* Sc4Rh3Sn(001) surface [Amm2]: RPBE (remark: on the second side of (001), next to Rh and Sc, at a higher saddle than the lowest, with the bond at 1.85 Å) transition-state energy for splitting N2 in RPBE 0.99 eV
* MnFeB(131) surface [Fmmm]: RPBE (remark: on (131), next to Fe and Mn, at a higher saddle than the lowest, with the bond at 1.77 Å) transition-state energy for splitting N2 in RPBE 0.52 eV
* La4GaTe3(100) surface [Pm-3m]: RPBE (remark: on the La2GaTe side of (100), next to Ga and La, at a higher saddle than the lowest, with the bond at 1.93 Å) transition-state energy for splitting N2 in RPBE 0.70 eV
* Sc4Pt3Sn(100) surface [P4/mmm]: RPBE (remark: on the ScPt side of (100), next to Pt and Sc, at a higher saddle than the lowest, with the bond at 1.79 Å) transition-state energy for splitting N2 in RPBE 0.66 eV
* TiCoSi(101) surface [Pnma]: RPBE (remark: on (101), next to Co, Si and Ti, at a higher saddle than the lowest, with the bond at 1.81 Å) transition-state energy for splitting N2 in RPBE 0.51 eV